First-principles data

According to HSEsol, Sb substituting for Se in a sheet of ordered GaTe0.25Se0.25S0.5 (site fraction 1/4) (remark: doubtful) has an ionization potential of 5.90 eV.
According to DFT-r2SCAN, CrK2FrO4 (100) in I-42m (d_slab = 9.6 Å) has an ionization potential of 2.77 eV.
According to mBEEF, ZnCdMgTe3 (010) in Cm (d_slab = 6.7 Å) has an ionization potential of 5.82 eV.
According to TASK, ordered Ga0.5Al0.5P0.25Sb0.75 (010) in Cm (d_slab = 10.5 Å) has an ionization potential of 5.04 eV.
At the r2SCAN+D4 level, BiLiF4 (101) in I4_1/a (d_slab = 14.3 Å) shows an ionization potential of 7.04 eV.
According to DFT-PBEsol, the (010) surface of Mg2Cd3Se2Te3 in Imm2 (6.7 Å film) has an ionization potential of 5.46 eV.
According to DFT-HSE06, the (100) surface of Mg2HfO4 in C2/m (5.3 Å film) has an ionization potential of 7.10 eV.
According to DFT-r2SCAN, HfCu2S3 (010) in P2_1/m (d_slab = 7.3 Å) has an ionization potential of 5.29 eV.
According to r2SCAN+SOC, the (010) surface of HgZn2O3 in Fdd2 (15.3 Å film) has an ionization potential of 5.70 eV.
According to DFT-PBEsol, VPbAsO6 (11-20) in P312 (d_slab = 5.0 Å) has an ionization potential of 7.76 eV.
According to r2SCAN+D4, the (010) surface of MgCd2Zn2S5 in Cm (7.9 Å film) has an ionization potential of 6.38 eV.
According to MS1, a sheet of Zr3Se4Te2 in C2/m (1 layer) has an ionization potential of 5.09 eV.
At the HISS+SOC level, SnHfGe2O8 (010) in Cmmm (d_slab = 9.9 Å) shows an ionization potential of 8.92 eV.
According to DFT-r2SCAN, a sheet of NaTaOCl4 has an ionization potential of 8.27 eV.
At the DFT (LDA) level, the (10-11) surface of SrAg2Te2 in P-3m1 (10.6 Å film) shows an ionization potential of 4.40 eV.
According to GAM, GaBaLiP2 (001) in C2/m (d_slab = 8.3 Å) has an ionization potential of 3.18 eV.
According to HISS, PdNaKS2 (010) in Cmc2_1 (d_slab = 16.5 Å) has an ionization potential of 4.60 eV.
At the DFT-HSE06 level, the (010) surface of Cs2BaCd2O4 in C2/m (4.0 Å film) shows an ionization potential of 3.75 eV.
At the DFT-HSE06 level, ordered AlP0.5Sb0.5 (110) in I-42d (d_slab = 10.3 Å) shows an ionization potential of 5.69 eV.
According to HSE12, a neutral vacant S site (next to 1 In and 2 Sc) in a sheet of InScS3 (20-site supercell) (remark: doubtful) has an ionization potential of 6.78 eV.
According to HISS+SOC, NaK2SbO4 (100) in I-4 (d_slab = 9.2 Å) has an ionization potential of 7.88 eV.
At the DFT-HSE06 level, the (100) surface of Cd4HgSeTe4 in Imm2 (6.8 Å film) shows an ionization potential of 5.74 eV.
At the r2SCAN+SOC level, the (10-11) surface of Ti2Se3 in R-3c (5.2 Å film) shows an ionization potential of 4.96 eV.
At the HSE03 level, a nanosheet of ordered Hf0.25Zr0.75S2 in P2/m (2L) shows an ionization potential of 6.96 eV.
At the DFT-r2SCAN level, CaSr2P4 (010) in Fdd2 (d_slab = 4.3 Å) shows an ionization potential of 3.21 eV.
At the DFT-PBEsol level, a nanosheet of ordered W0.5Mo0.5Se0.5Te1.5 (remark: doubtful) shows an ionization potential of 5.05 eV.
According to DFT-PBEsol, ZrZn2F8 (001) in C2/m (d_slab = 12.8 Å) has an ionization potential of 8.31 eV.
At the DFT-HSE06 level, ordered In0.25Ga0.75P0.75As0.25 (11-20) in R3m (d_slab = 7.9 Å) shows an ionization potential of 5.66 eV.
According to HISS, hexagonal delafossite CuYO2 (11-20) (d_slab = 5.3 Å) has an ionization potential of 5.03 eV.
At the HISS+SOC level, VSr2N3 (001) in C2/c (d_slab = 6.1 Å) shows an ionization potential of 4.54 eV.
At the DFT-HSE06 level, the (100) surface of Pb2HgS3 in C2/m (12.0 Å film) shows an ionization potential of 4.99 eV.
At the DFT-r2SCAN level, ZnBaSe2 (101) in P4_2/m (d_slab = 12.8 Å) shows an ionization potential of 5.50 eV.